DFT results

glassy Ge₁₈Te₈₂ / a learned potential / density: 5.432 g/cm3 / number of atoms per unit volume: 27.79 atoms/nm³ / average coordination number: 2.566
glassy Ga₂O₃ / r2SCAN+rVV10 (remark: a learned potential made the glass) / density: 5.257 g/cm3 / elastic modulus (E): 115 GPa / mean cation coordination number: 4.60 / mean bond length ⟨d⟩: 1.892 angstrom / energy of formation ΔEf: -2.00 eV atom⁻¹
amorphous Al73Hf27 oxynitride with 46% N / r2SCAN with HSE06's shift (remark: a learned potential made the glass) / calculated Tauc optical gap: 4.16 eV / n at 633 nm: 2.068
glassy Hf₀.₅Sr₀.₅O₀.₇₈₂N₀.₄₇₉ / r2SCAN with HSE06's shift (remark: a learned potential made the glass) / calculated Tauc optical gap: 3.36 eV / n at 633 nm: 2.133
glassy Ga₂₉Se₇₁ / r2SCAN with HSE06's shift (remark: a learned potential made the glass) / n at 1550 nm: 2.630
glassy As₃₇Se₄₆Te₁₇ / r²SCAN (remark: a learned potential made the glass) / εs: 12.9
amorphous Al53Si35Mg12 oxide / r²SCAN (remark: a learned potential made the glass) / εs: 7.15
glassy Ge₂₀Te₅₈S₂₂ / r2SCAN with HSE06's shift (remark: a learned potential made the glass) / n at 1550 nm: 4.033
glassy Ge₁₈P₇Te₇₅ / r2SCAN with HSE06's shift (remark: a learned potential made the glass) / n at 1550 nm: 4.580
glassy 87Ta₂O₅·13Nb₂O₅ / r2SCAN with HSE06's shift (remark: a learned potential made the glass) / calculated Tauc optical gap: 4.52 eV / n at 633 nm: 2.131
amorphous Ta64Hf26La10 oxide / r2SCAN with HSE06's shift (remark: a learned potential made the glass) / calculated Tauc optical gap: 4.86 eV / n at 633 nm: 2.095
glassy As₂₂Se₅₇S₂₁ / r2SCAN with HSE06's shift (remark: a learned potential made the glass; this method failed a lab check: Tauc gap, between like materials) / calculated Tauc optical gap: 1.66 eV
amorphous Si73Ba27 oxynitride with 32% N / r2SCAN with HSE06's shift (remark: a learned potential made the glass) / calculated Tauc optical gap: 5.13 eV / n at 633 nm: 1.741
glassy Si₄₆N₃₃H₂₁ (2.543 g/cm3) / r²SCAN (remark: a learned potential made the glass) / εs: 9.62
glassy 58SnO₂·42ZnO / r²SCAN (remark: a learned potential made the glass) / εs: 15.8
glassy 59.6SiO₂-34CaO-6.4Y₂O₃ (mol%) / r²SCAN (remark: a learned potential made the glass) / εs: 8.95
glassy 32.8Al₂O₃-47.3SiO₂-16B₂O₃-3.8P₂O₅ (mol%) / r²SCAN (remark: a learned potential made the glass) / εs: 5.00
glassy Ge₃₂As₁₃Te₅₅ / r2SCAN with HSE06's shift (remark: a learned potential made the glass) / n at 1550 nm: 4.423
glassy 59.2SiO₂-21.1Al₂O₃-19.7B₂O₃ (mol%) / r2SCAN+rVV10 (remark: a learned potential made the glass) / density: 2.351 g/cm3 / elastic modulus (E): 69.0 GPa / mean cation coordination number: 3.85 / mean bond length ⟨d⟩: 1.620 angstrom / energy of formation ΔEf: -2.88 eV atom⁻¹
glassy 55SiO₂-45MgO (mol%) / r2SCAN+rVV10 (remark: a learned potential made the glass) / density: 2.667 g/cm3 / elastic modulus (E): 86.9 GPa / mean cation coordination number: 4.37 / mean bond length ⟨d⟩: 1.828 angstrom / energy of formation ΔEf: -2.98 eV atom⁻¹
glassy La₀.₆₁Al₀.₃₉O₀.₆₁₄N₀.₅₉ / r²SCAN (remark: a learned potential made the glass) / εs: 23.3
glassy Si₉₁H₉ (2.226 g/cm3) / r2SCAN with HSE06's shift (remark: a learned potential made the glass; this method failed a lab check: refractive index) / n at 633 nm: 4.138
glassy Ge₃₂Si₁₇Se₃₀S₂₁ / r2SCAN with HSE06's shift (remark: a learned potential made the glass; this method failed a lab check: Tauc gap, between like materials) / calculated Tauc optical gap: 1.13 eV
glassy Ge₂₅Se₃₉Te₃₆ / r²SCAN (remark: a learned potential made the glass) / εs: 13.7